First-principles data

We ran LAK on r2SCAN geometries on an H atom (of a hydroxyl; nearest O at 0.997 and 1.60 Å; its O has Zn at 2.01 Å (which has 4 O), In at 2.15 Å (5 O), In at 2.23 Å (7 O)) at interstitial H (charge -1; as a hydroxyl; nearest metals Zn at 2.4 Å, Zn at 2.5 Å, In at 2.5 Å, In at 2.6 Å and In at 2.7 Å) in In-Zn-O in the amorphous phase (In:Zn at. ratio 1:1) (remark: such values missed their lab check, which had only other elements; a learned potential made the glass; it may ionize in a larger cell; metals trap two of the electrons, and in HSE06 such forms are almost never as stable as charge +1; includes a lasting rearrangement of the glass) and found that its ²H quadrupolar coupling constant (C_Q) is 0.187 MHz and its electric-field-gradient (EFG) asymmetry η is 0.04.

When the reaction Zn(Me-amd)(C2H5)* → Zn(Me-amd)* + C2H5* on Ir(111) (Me-amd: N,N'-dimethylacetamidinate) is calculated with harmonic transition-state theory on rev-vdW-DF2 (remark: this method missed its lab check on barriers; an earlier saddle may be higher), the log10(kf/s⁻¹) at 200 °C is 9.1, the log10(kf/s⁻¹) at 300 °C is 9.7, the log10(kf/s⁻¹) at 400 °C is 10.1, the log10(k_rev/s⁻¹) at 300 °C, per site at unit coverages is 5.4 and the log10 of the reaction probability per incident gas molecule at 300 °C is 0.0.

When Fe at an interstitial site in alpha-quartz silica in #154 (most stable configuration of each charge state) is calculated with DD-r2SCAN (remark: not checked against measurements), the defect relaxation volume in charge state +1 at EF = E_VBM is 12.5 Å³ and the defect relaxation volume in charge state +1 at EF = E_CBM is 33.1 Å³.

We ran a collision-limit estimate on ωB97M(2)//PBE0-D3(BJ) on the gas-phase reaction ReI2 → ReI + I (remark: not checked against measurements; a ground state's spin is unsure) and found that its common logarithm of an upper bound on the high-pressure-limit rate constant in s⁻¹ at 200 °C is -19.4, its common logarithm of an upper bound on the high-pressure-limit rate constant in s⁻¹ at 300 °C is -13.1 and its common logarithm of an upper bound on the high-pressure-limit rate constant in s⁻¹ at 400 °C is -8.7.

When an O atom (bonded to 1 In and 2 Ga at 1.83 to 2.12 Å) in amorphous In-Ga oxide (In:Ga = 2:1) (defect-free, quenched sample 2) is calculated with r²SCAN (remark: such values missed their lab check; a learned potential made the glass), the C_Q (e²qQ/h) of ¹⁷O is 5.79 MHz and the electric-field-gradient (EFG) asymmetry η is 0.43.

When B_i in a supercell of m-ZrO2(010) between TiN(001) electrode slabs with an added 5.5 O per nm² (N = 9.2×10¹³ cm⁻², 1.2 Å from the electrode's outermost plane at interface 1) is calculated with LAK (remark: one site in one model; includes a wider rearrangement of the stack; only its sign was checked against measurements), the ΔSBH for electrons (positive = increase in effective work function) is -0.14 eV.

We ran r2SCAN+rVV10 on the added Hf atom (originally bonded to 6 F) carrying 1 CH3 (the surface has 1 F fewer) on HfF4 (100) with one HfF4 unit added (A = 1.52 nm² per surface cell) and found that its Hf Bader charge is 2.75 e, its Q_Bader(ligands, total) is -0.49 e, its Hf atom outward displacement is 0.01 Å, its d_min(Hf–surface) is 2.05 Å and its Nb(Hf–surface), remaining is 4.

When the reaction SiH3SiHSiH3* → SiH3SiH* + SiH3* on Si-terminated NbSi2(10-12) is calculated with r2SCAN+rVV10//rev-vdW-DF2 (remark: the same calculation in rev-vdW-DF2 missed its lab check), the activation energy from the adsorbed reactant is 0.27 eV.

We ran HSE06 on r2SCAN geometries on Cu interstitial at the perfect 60° dislocation in silicon in #227 (Burgers vector 1/2⟨110⟩, line along ⟨110⟩, glide plane (111), core structure: glide set, with a 5/7 ring and its core atoms paired along the line, one defect per 15.4 Å of line) (remark: the same calculation in r2SCAN missed its lab check) and found that its segregation energy to the dislocation with EF at VBM + 0.23 eV, sign chosen so that positive means attraction is 0.43 eV and its segregation energy to the dislocation with EF at VBM + 0.73 eV, sign chosen so that positive means attraction is 0.43 eV.

When a 4-layer stack of MoSe2 in AbA CaC AcA CbC stacking (sites lettered from the bottom, anions in capitals) is calculated with r2SCAN+rVV10, the cell parameter a (kept at the isolated-layer value) is 3.302 Å.

When random substitution of tantalum by silicon in tantalum nitride in #225 (24% of Ta sites, equivalent to 12.0 per 100 total lattice sites, no thermal vibrations, isotropic average) is calculated with PBEsol + Kubo-Greenwood (remark: not checked against measurements; the perfect host distorts too; part may come from the host's own distortion; many defects may have changed form on relaxing), the ρ0 is 210 μΩ-cm and the residual resistivity per unit defect concentration is 17 μΩ cm per % of sites.

We ran PBE0-D3(BJ)//ωB97X-D3(BJ) on the gas-phase dissociative electron attachment e⁻ + Ru(CO)3(PF3) → Ru(CO)2(PF3)⁻ + CO (remark: not checked against measurements) and found that its minimum energy thermochemically required for the reaction at 0 K is -0.16 eV.

When the reaction Cl* + H* → HCl (ligand's removal by adsorbed hydrogen; following HCl → Cl* + H*) on bare Rh(111) surface (lateral cell area of 0.99 nm²) is calculated with r2SCAN+rVV10 (remark: r2SCAN+rVV10's magnetism here may be an artefact), the ΔE_ZPE of activation is -0.02 eV and the zero-point correction to ΔE_rxn, to the separated products is -0.01 eV.

When a tetragonal P4mm PbTiO3(001) ferroelectric capacitor with Cr(001) electrodes under short-circuit boundary conditions (17 cation planes thick, ending in PbO, bcc Cr strained to fit the film, abrupt single-domain model, planes counted from the interface that the polarization points away from) is calculated with r2SCAN+rVV10 (remark: not checked against measurements), the mean QTAIM charge of the cations in cation plane 7 is 1.42 e, the mean QTAIM charge of the cations in cation plane 8 is 2.28 e, the mean QTAIM charge of the cations in cation plane 9 is 1.42 e, the mean QTAIM charge of the cations in cation plane 10 is 2.28 e, the mean QTAIM charge of the cations in cation plane 11 is 1.43 e and the mean QTAIM charge of the cations in cation plane 12 is 2.28 e.

When the gas-phase reaction Si2H6 + NH3 → SiH2(SiH3)(NH2) + H2 is calculated with CCSD(T)//PBE0-D3(BJ) (remark: not checked against measurements; the barrier from the reactants' complex may be much higher), the one-step activation enthalpy at 298 K relative to the separated reactants is 170.7 kJ/mol.

When the O–O complex (O_{i}–O_{i}) in monoclinic hafnia in #14 (charge -2, atom: O with 1 O at 1.45 Å and 4 Hf at 2.08 to 2.74 Å, part of the defect) is calculated with r²SCAN, the ground-state partial charge on oxygen from Bader analysis is -0.68 e.